Calculated properties

Bi2S2Te (C2/m, no. 12) was studied in rev-vdW-DF2, where its cell volume per atom equals 28.9 Å³ per atom.
Ge4Bi2TaNbO12 (P1, no. 1) was studied in TASK (remark: doubtful: the cells may differ in a second way, such as a distortion that only some of them made, so their differences needn't come from the stated change), where its calculated E_g equals 2.53 eV.
Pb2GeBr6 (C2/m, no. 12) was studied in rVV10, where its cell volume per atom equals 33.6 Å³ per atom.
Within r2SCAN+D3(BJ)+SOC, Au replacing Ag (Au_Ag) in Pd3AgZn (C2/m, no. 12) (1-in-6 replacement) is found to have a DOS within ~0.4 eV of E_F of 0.401 states/eV per atom.
The (010) face of Ta5Co (Cmmm, no. 65) (19.9-Å-thick slab) was studied in HSE06, where its DOS within ~0.2 eV of E_F equals 0.727 states/eV per atom.
Within PBEsol+DMFT, the (100) surface of LaNi2SbN (Cmcm) (3.8 Å film) is found to have a max. long-lived d moment (PM state) of 0.125 μ_B, a maximum equal-time d-shell moment of 1.046 μ_B and a ratio of the quasiparticle effective mass to the band mass of 1.410.
Within PBEsol, neutral interstitial Sc (Sc_i) in Mg2Sc6N (Fm-3m, no. 225) (calculated in a cell of 36 atoms) is found to have a DOS within ~0.4 eV of E_F of 1.147 states/eV per atom.
Within r2SCAN+D3(BJ), Cd replacing Pt (Cd_Pt) in 1T-PtSe2 (P-3m1, no. 164) (1-in-9 replacement) is found to have a DOS within ~0.4 eV of E_F of 0.246 states/eV per atom.